compound & symmetry & theory & remark & magnetic moment [μ_B/atom] & experiment \\
\hline
DyTh$_{3}$Pd$_{12}$ & P$\bar{3}$m1, #164 & DFT (r2SCAN) & 4f moments left out & 0.00 & - \\
Mg$_{2}$OTe & Pmmn, #59 & hybrid DFT (HSE06) & - & 0.00 & - \\
PrTiN$_{2}$ & Pmmn, #59 & DFT (r2SCAN) & 4f moments left out & 0.00 & - \\
beta-Ga2Se3 & Cc & r2SCAN+rVV10 & - & 0.00 & - \\
gamma-CuI & F-43m & r2SCAN+rVV10 & - & 0.00 & - \\
CaZrV$_{2}$O$_{8}$ & I$\bar{4}$m2, #119 & DFT (r2SCAN) & - & 0.00 & - \\
TaSi & Pnma, #62 & DFT (r2SCAN) & - & 0.00 & - \\
Cu$_{2}$HgSiSe$_{3}$S & Cm, #8 & r2SCAN+rVV10 & - & 0.00 & - \\
BaCaMgP$_{2}$ & P3m1, #156 & hybrid DFT (HSE06) & - & 0.00 & - \\
CdZn$_{2}$S$_{3}$ & Cc, #9 & DFT (r2SCAN) & - & 0.00 & - \\
1T-ZrSe$_{2}$ & - & r2SCAN+rVV10 & - & 0.00 & - \\
Cs$_{2}$Cu$_{2}$TiSe$_{4}$ & P4$_{2}$/mcm, #132 & r2SCAN+rVV10 & - & 0.00 & - \\
Li$_{3}$AlH$_{6}$ & R$\bar{3}$, #148 & r2SCAN+rVV10 & - & 0.00 & - \\
Y$_{2}$Ni$_{12}$As$_{7}$ & P$\bar{6}$, #174 & DFT (r2SCAN) & - & 0.00 & - \\
Dy & P6$_{3}$/mmc, #194 & optB86b-vdW & 4f moments left out & 0.00 & Dy (α'): saturation moment per atom 10.33 μB (near 0 K) \\
Ca2MgPd2 & Immm & DFT (PBEsol) & - & 0.00 & - \\
InAsO$_{4}$ & P2$_{1}$/c, #14 & DFT (r2SCAN) & - & 0.00 & - \\
BaSmCuS$_{3}$ & Cmcm, #63 & r2SCANh & 4f moments left out & 0.00 & - \\
LaReN$_{3}$ & R$\bar{3}$c, #167 & DFT (r2SCAN) & - & 0.00 & - \\
TlCuThSe$_{3}$ & Cmcm, #63 & DFT (r2SCAN) & - & 0.00 & - \\
Sc$_{4}$Zn$_{3}$Ga & R$\bar{3}$m, #166 & DFT (r2SCAN) & - & 0.00 & - \\
Ba$_{3}$Al$_{3}$Si$_{2}$ & P6$_{3}$/mmc, #194 & DFT (r2SCAN) & - & 0.00 & - \\
Sc4OsPt3 & P4/mmm & DFT (r2SCAN) & - & 0.00 & - \\
Ca4Pd5P5 & Cmcm & r2SCAN+rVV10 & - & 0.00 & - \\